Simulation summary

silver hydride (AgH) (P6_3mc, #186) / GGA-PBEsol / static relative permittivity: 12
Ti2Y2O5S2 (I4/mmm, #139), at p = 8 GPa / GGA-PBEsol (remark: doubtful) / static relative permittivity: 25
zinc-blende SiGe, [110]–[001] shear strain: +3.6% / GGA-PBE (remark: doubtful) / static relative permittivity: 16
TaSbO5 (Pm, #6) / GGA-PBE / static relative permittivity: 35
PbFCl-type ZrOS, (001) plane strained biaxially by +1% / GGA-PBE (remark: doubtful) / static relative permittivity: 24
InAlN2 (P3m1), -0.5% uniaxial strain along [0001] / GGA-PBEsol (remark: doubtful) / static relative permittivity: 11
SiO2 (C2/c), -3% uniaxial strain along [010] / GGA-PBEsol / static relative permittivity: 4 [observed: unstrained SiO2 (phase not stated): static permittivity 3.9]
TiO2 (P3221), on the lattice of GeO2 / GGA-PBEsol / static relative permittivity: 10 [observed: unstrained TiO2 (rutile, P42/mnm): static permittivity 173 (single crystal, along the principal crystal axis)]
ZnIn2Se4 (I-4), +1.5% biaxial strain in the (001) plane / GGA-PBEsol (remark: doubtful) / static relative permittivity: 12
Sc2InN3 (P-3m1), +2% biaxial strain in the (10-10) plane, other dimensions held / r²SCAN / static relative permittivity: 53
SrCa2F6 (I4/mmm), +2% biaxial strain in the (001) plane / GGA-PBE / static relative permittivity: 10
tantalum niobium nitride (TaNb3N4) (Pmm2, #25) / GGA-PBE (remark: doubtful) / static relative permittivity: 27
SnGeO4 (Cmmm), -1.5% uniaxial strain along [010] / GGA-PBE (remark: doubtful) / static relative permittivity: 14
w-AlN, (10-10) plane strained biaxially by -1.6% / GGA-PBEsol / static relative permittivity: 9 [observed: unstrained AlN (wurtzite, P63mc): static permittivity 9.14]
Ge3N4 (I-43d, #220) / GGA-PBEsol / static relative permittivity: 12 [observed: Ge3N4 (phase not stated): static permittivity 6.5 (film)]
AgI (F-43m), +3% biaxial strain in the (001) plane / GGA-PBE (remark: doubtful) / static relative permittivity: 8 [observed: unstrained AgI (sphalerite, F-43m): static permittivity 10]
BaSb2O6 (P-31m, #162), (11-20) plane strained biaxially by -2.4% / GGA-PBEsol / static relative permittivity: 10
scandium indium nitride (Sc3InN4) (C2/m, #12), (001) plane strained biaxially by +1.5% / GGA-PBE / static relative permittivity: 58
MgSiSb2 (I-42d, #122) / GGA-PBEsol (remark: doubtful) / static relative permittivity: 15
4H-SiC (P63mc) / GGA-PBEsol / static relative permittivity: 11 [observed: static permittivity 10 (4H)]
indium gallium aluminum phosphide (InGaAlP3) (P3m1, #156) / GGA-PBE (remark: doubtful) / static relative permittivity: 13
Mo2Se3Te (P3m1, #156), (0001) plane strained biaxially by -1.5% / PBE+D3(BJ) (remark: doubtful) / static relative permittivity: 16
potassium iodide (KI) (P6_3/mmc, #194), at p = 2 GPa / GGA-PBE / static relative permittivity: 5 [observed: KI (NaCl structure, Fm-3m) at ambient pressure: static permittivity 5.11 (300 K, 500 Hz to 20 MHz)]
Y3Na3Se5S (Cm, #8) / r²SCAN / static relative permittivity: 13
3R-MoS2 (R3m, #160) / PBE+D3(BJ) / static relative permittivity: 13 [observed: MoS2 (2H, P63/mmc): static permittivity 15.4 (in the basal plane, infrared reflectivity)]
cubic In2Ge2O7 / GGA-PBEsol / static relative permittivity: 20
half-Heusler FeTaSb, +3% strain along [110], no Poisson relaxation / GGA-PBE / static relative permittivity: 39
thallium chloride (TlCl) (Fm-3m, #225), [001] axis strained uniaxially by +1.5% / GGA-PBE / static relative permittivity: 26 [observed: unstrained TlCl (phase not stated): static permittivity 31.9 (298 K, static field)]
rhombohedral perovskite AlLaO3 / GGA-PBEsol (remark: doubtful) / static relative permittivity: 27 [observed: static permittivity 23 (perovskite)]
indium scandium aluminum nitride (InScAl2N4) (P3m1, #156), at p = 6 GPa / GGA-PBE / static relative permittivity: 11
rock-salt NaBr / GGA-PBE / static relative permittivity: 7 [observed: static permittivity 5.99 (at 2 MHz)]
B3NP2 (P3m1, #156) / GGA-PBEsol (remark: doubtful) / static relative permittivity: 10